Computed values

At the r2SCAN meta-GGA level, an O atom (bonded to 3 In; 3.29 Å from the defect) at interstitial H (charge -1; as H on metal; nearest metals In at 1.9 Å, In at 2.0 Å, Ga at 3.2 Å, Ga at 3.3 Å and Ga at 3.4 Å) in amorphous InGaZnO4 (a-InGaZnO4) (remark: such values missed their lab check; a learned potential made the glass; usually not the lowest form at this charge; includes a lasting rearrangement of the glass) shows a ¹⁷O quadrupole coupling constant (C_Q) of 4.79 MHz and a quadrupolar asymmetry of 0.50.
According to LAK on r2SCAN geometries, an O atom (bonded to 3 In and 1 Ga; 3.02 Å from the defect) at an O vacancy (charge 0; the missing O was bonded to 1 In, 1 Ga and 1 Zn; nearest metals Ga at 1.6 Å, Zn at 1.6 Å, In at 2.0 Å, In at 3.5 Å and Ga at 3.6 Å) in a-InGaZnO (In:Ga:Zn = 2:1:2) (remark: such values missed their lab check; a learned potential made the glass) has a ¹⁷O quadrupole coupling constant (C_Q) of 2.01 MHz.
At the r2SCAN meta-GGA level, an O atom (bonded to 4 In; 3.09 Å from the defect) at an O vacancy holding one H (charge +1; as H on metal; the missing O was bonded to 4 In; nearest metals In at 1.9 Å, In at 2.2 Å, In at 2.3 Å, In at 2.5 Å and In at 3.7 Å) in amorphous In2O3 (remark: such values missed their lab check; a learned potential made the glass) shows a ¹⁷O quadrupole coupling constant (C_Q) of -2.38 MHz and a quadrupolar asymmetry of 0.35.
At the r2SCAN with semicore states level, an O atom (bonded to 2 In and 2 Zn at 1.97 to 2.18 Å) in a-InGaZnO (In:Ga:Zn = 4:2:3) (defect-free, quenched sample 6) (remark: such values missed their lab check; a learned potential made the glass) shows a ¹⁷O quadrupole coupling constant (C_Q) of 2.30 MHz.
At the r2SCAN meta-GGA level, an O atom (bonded to 3 Ga; 3.82 Å from the defect) at interstitial H (charge -1; as a hydroxyl; nearest metals Ga at 2.6 Å, Ga at 2.6 Å, In at 2.8 Å, Ga at 3.1 Å and Ga at 3.1 Å) in a-In-Ga-O (cation ratio In:Ga = 1:5) (remark: such values missed their lab check; a learned potential made the glass; metals trap two of the electrons, and in HSE06 such forms are almost never as stable as charge +1) shows a ¹⁷O quadrupole coupling constant (C_Q) of 5.44 MHz and a quadrupolar asymmetry of 0.15.